Q: What does DFT-HSE06 give for Ir on the Ga site in monoclinic IGZO (P2/m) (Ga and Zn ordered in rows, charge +1, spin 1/2, about Cs symmetry, nucleus: O with 1 Ga at 1.89 Å, 1 Ir at 1.94 Å and 1 Zn at 2.06 Å, 1.94 Å from the atom with the most spin, mean of 2 alike)?
A: The p-orbital spin population in the atom's PAW sphere is 0.059 electrons.

Task: estimate the harmonic transition-state theory on optB88-vdW//rev-vdW-DF2 result for the reaction Al(C2H5)* + H* → Al* + C2H6* on Al-terminated Al3Ta(110) (remark: the same calculation in rev-vdW-DF2 missed its lab check on barriers; a lower minimum lies just before the saddle).
Answer: common logarithm of the rate constant of the forward reaction in s⁻¹ per site, at 200 °C and unit coverages -1.0, common logarithm of the rate constant of the forward reaction in s⁻¹ per site, at 300 °C and unit coverages 1.5 and common logarithm of the rate constant of the forward reaction in s⁻¹ per site, at 400 °C and unit coverages 3.2

Q: What does HSE06 ΔSCF on r2SCAN geometries give for a metal with a share of the trapped electrons at an O vacancy holding one H (charge -1; with two electrons trapped on metals) in amorphous gallium zinc oxide with an atomic Ga:Zn ratio of 1:5 (remark: not checked against measurements; a learned potential made the glass; some sites may ionize in a larger cell; most sites are probably less stable than at charge +1)?
A: The 1-standard-deviation spread of the Zn 2p XPS chemical shift over the 9 sites at which that atom is zinc is 0.40 eV.

Task: estimate the a collision-limit estimate on r2SCAN-D4//PBE0-D3(BJ) result for the gas-phase reaction ZnMe(NCO) → ZnMe + NCO (remark: not checked against measurements).
Answer: log10(k∞,max/s⁻¹) at 200 °C -30.1, log10(k∞,max/s⁻¹) at 300 °C -21.7 and log10(k∞,max/s⁻¹) at 400 °C -15.9

Task: estimate the DFT-HSE06 result for monoclinic HfO2, space group P21/c, with Ce substituted on 12.5% of the cation sublattice (unstressed, disorder represented by a single Hf28Ce4O64 quasirandom cell) (remark: not checked against measurements).
Answer: shortest pseudocubic lattice parameter 5.188 angstrom, intermediate axis length of the pseudocubic unit cell 5.202 angstrom and longest pseudocubic lattice parameter 5.363 angstrom

Q: What does rev-vdW-DF2 with spin-orbit coupling give for parallel-stacked bilayer H-MoTe2 (AbA BcB) (under +4% biaxial strain, stacking listed bottom to top, anions in uppercase) (remark: not checked against measurements)?
A: The valence-band maximum (VBM) at Γ vs. vacuum above the slab is -4.812 eV, the proportion of the valence-band-edge state localised in layer 1 from the bottom is 46 %, the proportion of the valence-band-edge state localised in layer 2 from the bottom is 54 %, the CBM energy at the K point referenced to the top-surface vacuum level is -4.491 eV, the layer-projected weight of the conduction band minimum (CBM) on layer 1 from the bottom is 100 % and the layer-projected weight of the conduction band minimum (CBM) on layer 2 from the bottom is 0.00 %.

Q: What does CCSD(T)//ωB97X-D3(BJ) give for gaseous SH(OEt) (name: ethoxohydridosulfur) (remark: not checked against measurements)?
A: The IP_vert is 9.47 eV, the IP_ad is 8.72 eV, the adiabatic EA is 0.23 eV and the vertical photodetachment energy of the anion is 2.26 eV.

Q: What does r2SCAN on r2SCAN+rVV10 geometries give for intact adsorbed TiCl4 on bare α-Al2O3(0001) (coverage 0.73 per nm²) (remark: partly dissociated, with a bond stretched by over 18%)?
A: The ΔE_vac relative to the adsorbate-free surface is 0.55 eV.

Q: What does rev-vdW-DF2//r2SCAN+rVV10 give for the reaction BuPO3H2 → O2P(OH)Bu* + H* (by O-H scission; BuPO3H2 = butylphosphonic acid) on Cu2O(100) with 5.6 bridging OH per nm² (a model of copper's native oxide) (1.43 nm² cell) (remark: not checked against measurements)?
A: The energy of the adsorbed products relative to the separated reactants is -1.38 eV.

Task: estimate the transition-state theory on optB88-vdW//r2SCAN+rVV10 result for the reaction [C6H5S]* + Hf(NMe2)4 → NMe2* + [C6H5S]Hf(NMe2)3 (Hf(NMe2)4 = tetrakis(dimethylamido)hafnium) at a full inhibitor layer of benzenethiol (bound by PhSH + OH* → C6H5S* + H2O; 4.2 per nm²) on a-HfO2 with a surface OH coverage of 6.7 per nm² (10 Pa gas pressure, 1.19 nm² cell) (remark: not checked against measurements; from a constrained structure, not a true saddle; one patch of a glass that a learned potential made; with estimated vibrations).
Answer: log10 of the rate constant from the adsorbed state in s⁻¹ at 250 °C -16.5

Task: estimate the r2SCAN+rVV10 result for a C atom (in C6H17N3Sn; bonded to 2 H and N) of the adsorbed product of the step O-Sn(NMe2)3* + H → O-Sn(NMe2)2(NMeCH2)* + H2 (earlier: Sn(NMe2)4 binds at O-H and loses NMe2 as HNMe2) on hydroxylated α-cristobalite SiO2(101) (single silanols, 4.9 OH/nm²) (surface coverage 0.61 nm⁻²) (remark: the product may have lower forms).
Answer: d(C–H) 1.08 angstrom, d(C–N) 1.38 angstrom and vertical position with respect to the top non-H surface atom prior to adsorption 3.7 angstrom

Task: estimate the r2SCAN+rVV10 result for O-deficient, Er-doped monoclinic ZrO2 (P21/c), 6.25% of cation sites holding Er and 1.56% of O sites empty for charge neutrality (film constrained in plane to the (111) net of the polar phase, biaxially strained by +2%, own lowest-energy orientation, alloy modeled by one Zr30Er2O63 SQS).
Answer: average Z*_Born(Er) 3.90 e, average Z*_Born(Zr) 5.28 e and average Z*_Born(O) -2.64 e

Q: What does r2SCAN+rVV10 give for the Ruddlesden-Popper phase Sr2ZrO4 (biaxially strained (001) film, ε = 0%, space group P42/ncm) (remark: not checked against measurements)?
A: The ECN of Zr is 6, the maximum displacement d_max of Zr from its ideal site is 0.00 angstrom and the maximum displacement d_max of O from its ideal site is 0.42 angstrom.

Task: estimate the DFT (LDA) result for polar orthorhombic (Pca21) Hf0.5Zr0.5O2 with Gd on 6.25% of the cation sites and compensating vacancies on 1.56% of the O sites ((111) film at -1% biaxial strain, one quasi-random Hf15Zr15Gd2O63 cell, single domain, axis 1 the long one and 3 along the polarization as counted from fluorite) (remark: not checked against measurements).
Answer: stiffness coefficient C11 410 GPa, stiffness coefficient C22 393 GPa, stiffness coefficient C33 378 GPa, stiffness coefficient C23 137 GPa, stiffness coefficient C13 143 GPa and stiffness coefficient C12 178 GPa

Task: estimate the RPBE ΔSCF on r2SCAN+rVV10 geometries result for a Co atom (in C6H5CoO; bonded to 6 C, and to 3 Ir of the surface) of the adsorbed product of the step CoCp(CO)2 → Co(C5H5)(CO)* + CO* on adsorbate-free Ir (111) facet (surface coverage 0.98 nm⁻²) (remark: not checked against measurements; the product may have lower forms; less sure for a transition metal in a compound).
Answer: core-level Co 2p3/2 binding-energy shift (relative to Co bonded to 7 C in gaseous CoCp(CO)2, after adding the adsorbate-free surface's work function) -2.29 eV

Q: What does r2SCAN ΔSCF on r2SCAN+rVV10 geometries give for a Si atom (bonded to 2 F, and to 3 Ru of the surface) of intact adsorbed SiF2 on bare Ru(0001) (coverage 0.99 per nm²) (remark: its lab check passed, but had no case like this)?
A: The BE(Si 2p3/2) relative to the Fermi edge with single-line experimental calibration is 100.38 eV.

Q: What does DFT-r2SCAN give for interstitial O solute at the 48.9° asymmetric Σ51 GB, (1 -4 0)/(-10 -2 7), in bcc Mo (121 sites prescreened with a machine-learned potential, this one at rank 115 from the most stable, 0.81 solute atoms per square nanometre) (remark: not checked against measurements)?
A: The E_seg relative to the most stable site in bulk Mo (negative if bound) is -0.42 eV.

Q: What does r2SCAN-D4//ωB97X-D3(BJ) give for the gas-phase ion-pair formation e⁻ + SnCl4(NCMe) → SnCl4⁻ + MeCN⁺ + e⁻ (NCMe: acetonitrile) (remark: not checked against measurements)?
A: The thermodynamic energy threshold E_thr at 0 K is 9.39 eV.

Q: What does DFT-r2SCAN give for an O atom (of a hydroxyl; neighbours Ga at 1.97 Å (which has 5 O), Ga at 2.03 Å (5 O); H at 0.976 Å; 0.98 Å from the defect) at interstitial H (charge +1; as a hydroxyl; nearest metals Ga at 2.5 Å, Ga at 2.5 Å, Ga at 2.7 Å, Ga at 2.7 Å and Ga at 2.8 Å) in amorphous 1:4:1 indium-gallium-zinc oxide (remark: not checked against measurements; a learned potential made the glass; without the cell's charged background, about 0.2 eV higher per unit of positive charge; with the core hole its sign may differ)?
A: The initial-state O 1s core-level shift (CLS) from the mean O binding energy in the defect-free film is 0.95 eV and the O 1s BE shift (initial state only, same atom, defective minus pristine) is 1.72 eV.

Task: estimate the ωB97M-V//r2SCAN+rVV10 result for the reaction C5H7O2* + H2O → Hacac + OH* at a full inhibitor layer of acetylacetone (enol) (bound by Hacac + NH2* → C5H7O2* + NH3; 3.4 per nm²) on amorphous Si3N4 with 4.3 NH2 and 4.3 NH per nm² (1.16 nm² cell) (remark: r2SCAN+rVV10 missed its lab check on layers' densities and losses; a higher saddle may lie on the way; its edge-sharing tetrahedra may be unusually reactive; one patch of a glass that a learned potential made; the slab has a lower form).
Answer: activation energy from the adsorbed state 1.09 eV and transition-state level, with the zero of energy at the separated reactants 0.76 eV

Task: estimate the DFT-HSE06 result for Sb on Si's site next to interstitial C in diamond cubic Si (Fd-3m) (charge +2, spin 1/2, about Cs symmetry, nucleus: Sb with 4 Si at 2.57 to 2.68 Å, part of the defect, 3.86 Å from the atom with the most spin).
Answer: CQ(¹²¹Sb) -49.0 MHz, quadrupole asymmetry parameter 0.24, spin density integrated over the atom's Voronoi cell 0.001 electrons, p-orbital spin population in the atom's PAW sphere -0.001 electrons and Nd↑ − Nd↓ in the atom's PAW sphere 0.001 electrons

Q: What does optB88-vdW//rev-vdW-DF2 give for CCHCHC(C)O adsorbed on Rh(211) (remark: the same calculation in rev-vdW-DF2 missed its lab check)?
A: The E_form (ref. CH4(g), H2O(g), H2(g)) is 5.06 eV.

Q: What does ωB97X-D3(BJ) give for the transition state of the gas-phase abstraction Rh(acac)(cod) + H → Rh(cyclo[CH2CH2CHCHCH2CHCHCH])(acac) + H2 (doublet path; acac: acetylacetonate, cod: 1,5-cyclooctadiene)?
A: The C···H separation in the bond undergoing cleavage is 1.28 angstrom, the Mayer bond order of the breaking C–H bond is 0.56, the forming H–H bond length is 1.02 angstrom and the forming H···H Mayer bond order is 0.41.

Q: What does DFT-PBEsol give for substitutional O_N in the TaN(001)-electrode/a-HfO2/TaN(001)-electrode stack (N = 8.0×10¹³ cm⁻², inside the electrode at 4.5 Å from interface 1, first shell of 6 Ta) (remark: one site in one model)?
A: The qB(O), the net Bader charge is -1.39 e.